Simulation summary

Within r2SCAN, a pair made of substitutional Si on the Hf site and substitutional Y on the Hf site in hafnium dioxide (Pca2₁) is found to have a binding energy (positive if they attract) (Si_Hf(+1) + Y_Hf(-1) → Si_Hf–Y_Hf(0)) of 0.46 eV, a binding energy (positive if they attract) (Si_Hf(0) + Y_Hf(-1) → Si_Hf–Y_Hf(-1)) of 0.34 eV and a binding energy (positive if they attract) (Si_Hf(-2) + Y_Hf(-1) → Si_Hf–Y_Hf(-3)) of -0.06 eV.